Task: estimate the r2SCAN+rVV10 result for one HF molecule in GeO2 (amorphous) (lowest-energy interstitial site of one cell, centre 2.44 Å from the nearest pristine host atom, shortest contact with the host H···O 1.61 Å, static configuration) (remark: a learned potential made the glass).
Answer: overall charge on the molecule by Bader partitioning -0.03 e, intramolecular bond distance 0.970 Å, max. glass-atom displacement 0.23 Å and deformation energy of the glass 0.21 eV

Q: What does r2SCAN+rVV10 give for one Cl2 molecule in OH-containing amorphous SiO2 (OH/Si molar ratio 1/6, cell composition Si36O75H6) (at one cell's bottleneck, in a ring of 8 Si and 8 O atoms, centred 0.69 Å from the nearest atom of the undisturbed glass, closest contact Cl to H 2.17 Å, at the transition state) (remark: the glass is a bond-switching model; a lower path may be missing)?
A: The overall charge on the molecule by Bader partitioning is 0.02 e, the intramolecular bond distance is 1.981 Å, the max. glass-atom displacement is 1.86 Å and the deformation energy of the glass is 1.72 eV.

Q: What does r2SCAN+rVV10 give for one H2 molecule in silicon-rich amorphous SiN:H network in which H makes up 13% of the atoms (Si52N56H16 cell) (static structure, most stable location in one simulation box, center-to-nearest-atom distance in undisturbed glass: 2.09 Å, shortest H···H contact: 2.10 Å) (remark: the glass is a bond-switching model)?
A: The overall charge on the molecule by Bader partitioning is -0.02 e, the intramolecular bond distance is 0.744 Å, the max. glass-atom displacement is 0.10 Å and the deformation energy of the glass is 0.01 eV.

Q: What does r2SCAN+rVV10 give for one N2 molecule in La2Si2O7 (amorphous) (at one cell's bottleneck, in a ring of 4 La, 1 Si and 5 O atoms, centred 0.95 Å from the nearest atom of the undisturbed glass, closest contact N to O 2.40 Å, at the transition state) (remark: a learned potential made the glass; bonds of the glass change; a lower path may be missing)?
A: The overall charge on the molecule by Bader partitioning is -0.12 e, the intramolecular bond distance is 1.121 Å, the max. glass-atom displacement is 1.53 Å and the deformation energy of the glass is 1.30 eV.

Q: What does r2SCAN+rVV10 give for one CO2 molecule in As2Se3 (amorphous) (saddle-point configuration at one amorphous cell's bottleneck, nearest atom 2.23 Å from the bottleneck center in the gas-free matrix, minimum penetrant–matrix distance C–As 2.92 Å) (remark: a learned potential made the glass; a lower path may be missing)?
A: The overall charge on the molecule by Bader partitioning is -0.11 e, the largest bond distance within the molecule is 1.172 Å, the max. glass-atom displacement is 1.54 Å and the deformation energy of the glass is 0.93 eV.

Q: What does r2SCAN+rVV10 give for one triplet O2 molecule in amorphous Ta2O5 (at one cell's bottleneck, in a ring of 6 Ta and 6 O atoms, centred 1.22 Å from the nearest atom of the undisturbed glass, closest contact O to O 2.34 Å, at the transition state) (remark: a learned potential made the glass; bonds of the glass change; the search can miss sites where the gas takes an electron or reacts)?
A: The overall charge on the molecule by Bader partitioning is -0.15 e, the molecular spin population as a fraction of that of the isolated molecule is 0.91, the intramolecular bond distance is 1.240 Å, the max. glass-atom displacement is 1.30 Å and the deformation energy of the glass is 1.89 eV.

Task: estimate the r2SCAN+rVV10 result for one N2 molecule in amorphous HfAl2O5 (at one cell's bottleneck, in a ring of 4 Al, 2 Hf and 6 O atoms, centred 1.58 Å from the nearest atom of the undisturbed glass, closest contact N to O 2.06 Å, at the transition state) (remark: a learned potential made the glass; bonds of the glass change; for the intact gas, which may also react with the glass; the gas is partly an ion, which semilocal DFT favours; one of the path's saddles is unconfirmed, so the barrier may be too low; a lower path may be missing).
Answer: overall charge on the molecule by Bader partitioning -0.31 e, intramolecular bond distance 1.130 Å, max. glass-atom displacement 1.18 Å, deformation energy of the glass 3.37 eV and residual network strain energy once the penetrant is removed 1.33 eV

Task: estimate the r2SCAN+rVV10 result for one H2 molecule in Sc2O3 (amorphous) (lowest-energy interstitial site of one cell, centre 2.25 Å from the nearest pristine host atom, shortest contact with the host H···O 2.06 Å, static configuration) (remark: a learned potential made the glass; for the intact gas, which may also react with the glass).
Answer: overall charge on the molecule by Bader partitioning -0.04 e, intramolecular bond distance 0.759 Å, max. glass-atom displacement 0.10 Å and deformation energy of the glass 0.04 eV

Task: estimate the r2SCAN+rVV10 result for one H2 molecule in CaMgSi2O6 (amorphous) (lowest-energy interstitial site of one cell, centre 2.13 Å from the nearest pristine host atom, shortest contact with the host H···O 2.17 Å, static configuration) (remark: a learned potential made the glass; bonds of the glass change).
Answer: overall charge on the molecule by Bader partitioning -0.02 e, intramolecular bond distance 0.755 Å, max. glass-atom displacement 0.61 Å and deformation energy of the glass 0.08 eV

Q: What does r2SCAN+rVV10 give for one NH3 molecule in GeS2 (amorphous) (lowest-energy interstitial site of one cell, centre 2.14 Å from the nearest pristine host atom, shortest contact with the host N···Ge 1.99 Å, static configuration) (remark: a learned potential made the glass; bonds of the glass change)?
A: The overall charge on the molecule by Bader partitioning is 0.13 e, the largest bond distance within the molecule is 1.037 Å, the max. glass-atom displacement is 1.09 Å and the deformation energy of the glass is 0.95 eV.

Q: What does r2SCAN+rVV10 give for one H2O molecule in GeSe (amorphous) (lowest-energy interstitial site of one cell, centre 3.1 Å from the nearest pristine host atom, shortest contact with the host O···Ge 3.01 Å, static configuration) (remark: a learned potential made the glass)?
A: The overall charge on the molecule by Bader partitioning is -0.02 e, the largest bond distance within the molecule is 0.972 Å, the max. glass-atom displacement is 0.09 Å and the deformation energy of the glass is 0.03 eV.

Q: What does r2SCAN+rVV10 give for one triplet O2 molecule in amorphous SiOₓ with x = 1.75 (modelled as Si40O70) (at one cell's lowest site, centred 2.97 Å from the nearest atom of the undisturbed glass, closest contact O to O 3.02 Å, at rest) (remark: the glass is a bond-switching model; the search can miss sites where the gas takes an electron or reacts)?
A: The overall charge on the molecule by Bader partitioning is -0.01 e, the molecular spin population as a fraction of that of the isolated molecule is 0.99, the intramolecular bond distance is 1.225 Å, the max. glass-atom displacement is 0.03 Å and the deformation energy of the glass is 0.00 eV.

Task: estimate the r2SCAN+rVV10 result for one NH3 molecule in FSG (SiOF) with 7 at.% F (modeled as Si36F8O68) (at one cell's bottleneck, in a ring of 10 Si and 10 O atoms, centred 2.28 Å from the nearest atom of the undisturbed glass, closest contact H to O 2.07 Å, at the transition state) (remark: the glass is a bond-switching model).
Answer: overall charge on the molecule by Bader partitioning 0.04 e, largest bond distance within the molecule 1.021 Å, max. glass-atom displacement 0.39 Å and deformation energy of the glass 0.39 eV

Task: estimate the r2SCAN+rVV10 result for one triplet O2 molecule in BPSG (Si28B6P4O75 model, Si:B:P = 14:3:2) (at one cell's bottleneck, in a ring of 5 Si, 3 B, 2 P and 10 O atoms, centred 2.05 Å from the nearest atom of the undisturbed glass, closest contact O to B 2.48 Å, at the transition state) (remark: the glass is a bond-switching model; the search can miss sites where the gas takes an electron or reacts).
Answer: overall charge on the molecule by Bader partitioning -0.05 e, molecular spin population as a fraction of that of the isolated molecule 0.98, intramolecular bond distance 1.226 Å, max. glass-atom displacement 0.77 Å and deformation energy of the glass 0.50 eV

Q: What does r2SCAN+rVV10 give for one N2 molecule in Y2Si2O7 (amorphous) (at one cell's bottleneck, in a ring of 2 Y, 3 Si and 5 O atoms, centred 1.74 Å from the nearest atom of the undisturbed glass, closest contact N to O 2.35 Å, at the transition state) (remark: a learned potential made the glass; bonds of the glass change; a lower path may be missing)?
A: The overall charge on the molecule by Bader partitioning is -0.12 e, the intramolecular bond distance is 1.117 Å, the max. glass-atom displacement is 1.25 Å and the deformation energy of the glass is 2.17 eV.

Task: estimate the r2SCAN+rVV10 result for one H2O molecule in Nb2O5 (amorphous) (lowest-energy interstitial site of one cell, centre 1.66 Å from the nearest pristine host atom, shortest contact with the host H···O 1.54 Å, static configuration) (remark: a learned potential made the glass; bonds of the glass change; for the intact gas, which may also react with the glass; counted from a lower form of the glass).
Answer: overall charge on the molecule by Bader partitioning 0.06 e, largest bond distance within the molecule 1.017 Å, max. glass-atom displacement 1.04 Å and deformation energy of the glass 0.98 eV

Q: What does r2SCAN+rVV10 give for one triplet O2 molecule in amorphous ZrSiO4 (at one cell's lowest site, centred 2.75 Å from the nearest atom of the undisturbed glass, closest contact O to O 2.85 Å, at rest) (remark: a learned potential made the glass; the search can miss sites where the gas takes an electron or reacts)?
A: The overall charge on the molecule by Bader partitioning is -0.03 e, the molecular spin population as a fraction of that of the isolated molecule is 0.99, the intramolecular bond distance is 1.225 Å, the max. glass-atom displacement is 0.08 Å and the deformation energy of the glass is 0.01 eV.

Q: What does r2SCAN+rVV10 give for one NO molecule in TiSi2O6 (amorphous) (at one cell's bottleneck, in a ring of 3 Ti, 4 Si and 7 O atoms, centred 2.12 Å from the nearest atom of the undisturbed glass, closest contact O to O 2.47 Å, at the transition state) (remark: a learned potential made the glass; the search can miss sites where the gas takes an electron or reacts; the top is approximate, as no saddle converged)?
A: The overall charge on the molecule by Bader partitioning is -0.02 e, the molecular spin population as a fraction of that of the isolated molecule is 0.96, the intramolecular bond distance is 1.164 Å, the max. glass-atom displacement is 0.34 Å and the deformation energy of the glass is 0.34 eV.

Task: estimate the r2SCAN+rVV10 result for one H2 molecule in GeSe2 (amorphous) (at one cell's bottleneck, in a ring of 10 Ge and 10 Se atoms, centred 2.5 Å from the nearest atom of the undisturbed glass, closest contact H to Se 2.54 Å, at the transition state) (remark: a learned potential made the glass).
Answer: overall charge on the molecule by Bader partitioning -0.03 e, intramolecular bond distance 0.749 Å, max. glass-atom displacement 0.40 Å and deformation energy of the glass 0.10 eV